TiPtAl5 (space group P4/mmm), neutral Al vacancy (12-fold site), 28-atom cell
functional: HSEsol
near-Fermi-level density of states (DOS, window half-width ≈ 0.4 eV): 0.317 states/eV per atom

LuGaC (space group P21/m)
functional: r2SCAN
bulk modulus B: 116 GPa

Cu4 Ga3 O8 Sc1 (space group P2/m), neutral Vac_O (site 2 of 4), 32-atom cell, μi = μi(pure element)
functional: AM05
remark: doubtful: it includes the strain energy of another functional's geometry
formation energy E_f: 4.71 eV

(100)-oriented Mn2 P2 Zr1 surface (space group I4/mmm), thickness t = 7.6 Å
functional: r2SCAN
remark: doubtful
near-Fermi-level density of states (DOS, window half-width ≈ 0.2 eV): 0.937 states/eV per atom

Ba2 Mg1 O1 Sr1 (space group P4/mmm), K_Ba, 1 of 12 replaced
functional: MS-PBEl
near-Fermi-level density of states (DOS, window half-width ≈ 0.4 eV): 0.728 states/eV per atom

Se2 Te1 Zr3 (space group R32)
functional: optPBE-vdW
bulk modulus B: 105 GPa

Al5 Ga1 (space group P-3m1), neutral Al_Ga, Ga-rich case, periodic cell with 24 atoms
functional: TM
remark: doubtful: it includes the strain energy of another functional's geometry
formation energy E_f: 0.02 eV

Pd1 Rh5 Y6 (space group Cmmm), neutral Vac_Y (next to 2 Pd and 6 Rh), 36 atoms per supercell
functional: r2SCAN
near-Fermi-level density of states (DOS, window half-width ≈ 0.4 eV): 0.475 states/eV per atom

MgHg2Se3 (space group Imm2), (100) surface, 10.8 Å film
functional: WC
IP: 5.56 eV

Cu2 Ge1 S1 Se2 (space group Cm), N_S, 1 of 6 replaced
functional: PBEsol
substitution energy: 1.19 eV

Cl1 I1 Sn1 (space group Pnma), neutral Sn_Cl, 24 atoms per supercell
functional: rev-vdW-DF2
remark: doubtful
net μ_spin per cell: 0.332 Bohr magnetons
max. atomic spin moment ms: 0.062 Bohr magnetons

Au1 Ba1 F6 Fe1 (space group C2)
functional: B3LYP
magnetization M: 0.56 μ_B/atom

H2 O5 V2 (space group C2/m)
functional: r2SCAN
volume: 9.3 Å^3/atom

Al3 Rb2 (space group I4/mmm)
functional: MACE-MPA-0 (machine-learned potential)
volume: 32.0 Å^3/atom

Cu1 Ni1 Y1 (space group Pmma)
functional: PBEsol
volume: 17.2 Å^3/atom

HfZrC (space group P3m1), (11-20) surface, 6.5 Å film
functional: SevenNet-l3i5 (machine-learned potential)
surface energy σ: 1.90 J/m^2

Mg4 Rh5 Sc1 (space group P4/mmm)
functional: r2SCAN
theoretical bandgap: 0.00 eV

(11-20)-oriented Bi2 Ni1 Pt1 surface (space group P-3m1), thickness t = 6.4 Å
functional: HSE06
theoretical bandgap: 0.00 eV

Hg3 Mg1 Se4 (space group P-43m), I_Se, 1 of 16 replaced
functional: HSE06
theoretical widest DOS gap near the Fermi level EF: 0.696 eV
theoretical E_gap (HOMO-LUMO): 0.000 eV

(0001)-oriented Mg1 Pd4 Sn2 surface (space group R-3m), thickness t = 7.2 Å
functional: HSE06
near-Fermi-level density of states (DOS, window half-width ≈ 0.2 eV): 0.377 states/eV per atom

Ba1 Li2 Nb2 O7 (space group I4/mmm), neutral Li_Nb, 24 atoms per supercell
functional: PBEsol
remark: doubtful
net μ_spin per cell: 4 Bohr magnetons
max. atomic spin moment ms: 0.811 Bohr magnetons

(010)-oriented Pt2 Ti1 surface (space group Immm), thickness t = 5.7 Å
functional: HSE03+SOC
electron work function: 4.49 eV

Ag2 Se1 Sn1 Te2 (space group Cmc21)
functional: HSE06
theoretical lowest direct bandgap: 0.605 eV

(100)-oriented Be1 S2 Zn1 surface (space group Pna21), thickness t = 15.5 Å
functional: HSE06
CBM depth below vacuum: 2.54 eV

YSi3 (space group I4/mmm)
functional: r²SCAN+SOC
near-Fermi-level density of states (DOS, window half-width ≈ 0.4 eV): 0.342 states/eV per atom

famatinite-type Cu3AsSe4
functional: SOGGA
near-Fermi-level density of states (DOS, window half-width ≈ 0.4 eV): 0.386 states/eV per atom

Au2 Nb5 Zr1 (space group P-4m2)
functional: r2SCAN
theoretical bandgap: 0.00 eV

(100)-oriented Br4 K2 Sn1 surface (space group C2/m), thickness t = 12.4 Å
functional: optB88-vdW
remark: doubtful: it includes the strain energy of another functional's geometry
surface energy σ: 0.25 J/m^2

Mo1 Pt1 Ti3 (space group Cmcm)
functional: EAM (force field)
lowest q = 0 optical phonon frequency ν_opt (minus sign if imaginary): 75.19 cm⁻¹

SbAs3Te6 (space group P21/m), S substituting for Sb, 1 in 4
functional: rVV10
theoretical widest DOS gap near the Fermi level EF: 0.237 eV
theoretical E_gap (HOMO-LUMO): 0.000 eV

(10-10)-oriented Au3 Co2 Hf3 surface (space group P-62m), thickness t = 6.0 Å
functional: HSE06
near-Fermi-level density of states (DOS, window half-width ≈ 0.2 eV): 0.483 states/eV per atom

Ag4SnSb (space group P4/mmm)
functional: r²SCAN-L
near-Fermi-level density of states (DOS, window half-width ≈ 0.2 eV): 0.366 states/eV per atom